Calculated properties

hexagonal BaRh3Ge2 (P6/mmm), La_Ba center, 1 in 6 | r2SCAN meta-GGA | substitution energy -1.08 eV
cubic Nb3Al2C (P4_132), Ni_Al center, 1 in 8 | HSE06 hybrid DFT (remark: doubtful: it includes the strain energy of another functional's geometry) | substitution energy 0.06 eV
rhombohedral Nb2Fe3Co (R-3m), Au_Co center, 1 in 4 | r2SCAN+rVV10 | substitution energy 0.85 eV
monoclinic Y2GaSnGe (P2_1/m), Li_Ga center, 1 in 6 | DFT (PBEsol) | substitution energy 0.85 eV